{"formula": "TiGe", "sg": "P63/mmc", "case": "(0001) surface, 15.2 Å film", "xc": "r²SCAN", "WF [eV]": 4.67}
{"formula": "C", "sg": "Fd-3m", "case": "neutral F interstitial, 54-atom cell", "xc": "optB88-vdW", "computed largest energy gap near the Fermi level [eV]": 3.417, "computed occupied-unoccupied gap [eV]": 0.000, "observed": "undoped C (diamond, Fd-3m): band gap 5.47 eV (300 K)"}